Simulation summary

Crystal  Symmetry  Theory  Computed absorption threshold measured from the band-gap energy [eV]  Photon energy hν at the 10 per micron onset of direct absorption [eV]  α at 589 nm (direct transitions only) [per μm]  Ideal solar cell efficiency for a 0.5 μm thick absorber with direct absorption only [%]
C19H12CoN4O4  Cc, no. 9  r2SCAN+rVV10 shifted to the HSE06 gap  0.05  3.29  0.00  7.4
BaAg2Te2  Pnma, no. 62  r2SCAN+rVV10 shifted to the HSE06 gap  0.05  2.09  11  30.5
CsCrP2OS6  C2, no. 5  r2SCAN+rVV10 shifted to the HSE06 gap  0.02  2.28  0.94  28.7
Li4Ba3Si2N6  C2/m, no. 12  r2SCAN shifted to the HSE06 gap  0.07  3.58  0.00  7.4
Cs2AgVSe4  Fddd, no. 70  r2SCAN+rVV10 shifted to the HSE06 gap  0.24  2.44  0.00  15.3
SrAl2Sb2  R-3m, no. 166  r2SCAN+rVV10 shifted to the HSE06 gap  1.11  2.09  10  2.6
Na2RuF6  P42/mnm  r2SCAN shifted to the HSE06 gap  0.82  6.33  0.00  1.0
V2(HPO4)3(PO4)  P1  r2SCAN+U shifted to the HSE06 gap  0.13  3.19  0.00  12.4